DFT results

When the reaction CH3CH2OH* → CH3CHOH* + H* on Ru(0001) is calculated with harmonic transition-state theory on rev-vdW-DF2 (remark: this method missed its lab check on barriers), the base-10 logarithm of the forward reaction rate constant in s⁻¹ at 200 °C is 6.9, the base-10 logarithm of the forward reaction rate constant in s⁻¹ at 300 °C is 7.8, the base-10 logarithm of the forward reaction rate constant in s⁻¹ at 400 °C is 8.5, the log10 of the reverse rate constant in s⁻¹ at 300 °C, per site at unit coverages is 5.8 and the log10 of the reaction probability per incident gas molecule at 300 °C is -1.6. When the surface reaction Al(CH3)3Br(ads) + MoO2Br(ads) → Al(CH3)2Br(ads) + MoO2(CH3)Br(ads) on Mo(110) is calculated with harmonic transition-state theory on optB88-vdW//rev-vdW-DF2 (remark: the same calculation in rev-vdW-DF2 missed its lab check on barriers; an adsorbate has partly split; a pose with a barely broken bond is lower; the path may rise further; only an estimate, as no saddle converged; a reactant or product has no intact minimum; further bonds break past the saddle), the log10 of the forward rate coefficient in s⁻¹ per surface site at 200 °C, for unit coverages of the reactants is 1.6, the log10 of the forward rate coefficient in s⁻¹ per surface site at 300 °C, for unit coverages of the reactants is 3.4 and the log10 of the forward rate coefficient in s⁻¹ per surface site at 400 °C, for unit coverages of the reactants is 4.7.